α-cristobalite SiO2(101) slab bearing 4.9 single silanols (≡Si-OH) per square nanometer of surface, band of the symmetric C-H stretch of CH2 bonded to two C (mixed with the symmetric C-H stretch of CH3 bonded to C; one mode per cell) at the reacting site after the step O-H* + Si(nPr)Cl3 → O-Si(nPr)Cl2* + HCl, 1.6 nm² cell by rev-vdW-DF2 (remark: the product may have lower forms) => mean bond distance of the stretching bonds 1.105 Å
hydroxylated m-HfO2(-111) (2.3 terminal OH and 2.3 μ-OH per nm²), band of the antisymmetric Hf-O stretch of O bonded to three Hf (mixed with the antisymmetric Hf-O stretch of O bonded to two Hf; one mode per cell) at the reacting site after the step O-H* + O-HfCl3* → (O)2HfCl2* + HCl (earlier: HfCl4 binds at O-H and loses Cl as HCl), 1.3 nm² cell by r2SCAN+rVV10 (remark: the product may have lower forms) => mean bond distance of the stretching bonds 1.949 Å, longitudinal Cartesian force constant between the bonded atoms 19.4 eV/Å²
diamond(111) with one C–H bond at each surface C atom, band of the Mo-Cl stretch of Cl bonded to Mo (mixed with the skeletal bend at Mo bonded to C, Cl and two O; one mode per cell) at the reacting site after the step C-H* + MoO2Cl2 → C-MoO2Cl* + HCl, 0.9 nm² cell by rev-vdW-DF2 (remark: the product may have lower forms) => mean bond distance of the stretching bonds 2.289 Å
dimerized Ge(100) slab (2×1 reconstruction, one terminal H per dimer atom), band of the symmetric C-H stretch of CH2 bonded to C and N (2 modes per cell) at the reacting site after the step Ge-H* + Hf(NEtMe)4 → Ge-Hf(NEtMe)3* + HNEtMe, 1.3 nm² cell by rev-vdW-DF2 (remark: the product may have lower forms) => mean bond distance of the stretching bonds 1.113 Å
surface-hydroxylated α-Al2O3(0001) with bridge-bonded OH at an areal density of 15.3 nm⁻², band of the O-H stretch of OH bonded to two Al (the lower in wavenumber of 2 such; one mode per cell) at the reacting site before the step O-H* + SiH3(NSi2H6) → O-SiH3* + disilazane, 1.4 nm² cell by GGA-PBEsol => mean bond distance of the stretching bonds 0.973 Å
bare Ru(0001), band of the C-C stretch of CH bonded to two C and Ru (mixed with the bend of CH bonded to two C and Ru; the highest in wavenumber of 4 such; 2 modes per cell) at the reacting site after the step aniline → NHPh* + H* (aniline dissociates at a bond to H), 1.0 nm² cell by rev-vdW-DF2 (remark: the product may have lower forms) => mean bond distance of the stretching bonds 1.445 Å
β-Si3N4(0001) (NH2: 6.0 nm⁻², NH: 6.0 nm⁻²), band of the antisymmetric Si-N stretch of N bonded to two C and Si (one mode per cell) at the reacting site after the step N-H* + SiMe2(NMe2)2 → N-SiMe(NMe2)2* + CH4, 1.5 nm² cell by GGA-PBEsol (remark: the product may have lower forms) => mean bond distance of the stretching bonds 1.744 Å
clean Si0.25Ge0.75(001)-2×1, band of the symmetric Si-H stretch of SiH2 bonded to two Si (one mode per cell) at the reacting site after the step Si2H6(g) → Si2H5* + H* (at the two atoms of one dimer (bare Si and bare Si)), 2.5 nm² cell by GGA-PBEsol (remark: the product may have lower forms) => mean bond distance of the stretching bonds 1.505 Å